DFT results

GGA-PBEsol run on H₄Zr [No. 63] (remark: doubtful) finished: lattice constant b = 10.48 Å
GGA-PBEsol run on AgCuIn [Cm], +3% biaxial strain in the (001) plane, other dimensions held finished: density of states within about 0.4 eV of the Fermi level = 0.254 states/eV per atom, energy relative to the unstrained cell = 18.66 meV/atom, mean in-plane stress, positive in tension = 5.532 GPa
r2SCAN+rVV10 run on O₂Pt, nanosheet finished: computed smallest direct gap = 2.507 eV
PBE0@PBE run on AlAs₂Ga₃PSb [No. 6], (001)-plane biaxial strain: +1.5%, cell clamped out of plane (remark: doubtful: the step to a band edge, which was taken from another method's bands, may not hold here) finished: computed smallest direct gap = 1.784 eV
PBE+D3(BJ)-ATM run on wurtzite GaN finished: static dielectric constant = 10.6 [experimental value: static permittivity 8.9 (wurtzite)]
GGA-PBEsol run on MgCdCl4, sheet, -2% uniaxial strain in its plane, at right angles to a shortest lattice vector finished: electron affinity = 3.55 eV
RPBE run on CuAu-type NiPt finished: net magnetic moment = 0.57 μB per atom [experimental value: NiPt (disordered, Fm-3m): saturation moment per atom 0.25 μB (disordered, vibrating sample magnetometer)]
MACE-MPA-0 (machine-learned potential) run on CoCuGe₂Mn₂ [No. 187] finished: bulk modulus = 119 GPa
GGA-PBE run on NbO₄V [No. 65] (remark: not the ground state) finished: largest spin moment on one atom = 1.320 μB
PBE0+D3(BJ) run on MgHfTiO5 [Amm2], -3% biaxial strain in the (100) plane finished: computed smallest direct gap = 5.815 eV
r²SCAN run on AlNi [No. 12] finished: shortest distance from Ni to its first shell of neighbours = 2.429 Å, longest distance from Ni to its first shell of neighbours = 2.739 Å
GGA-PBEsol run on ordered W₀.₇₅Mo₀.₂₅O₃ [No. 75], (001) in-plane biaxial strain of -1% finished: energy relative to the unstrained cell = 1.610 meV/atom, mean in-plane stress, positive in tension = -1.603 GPa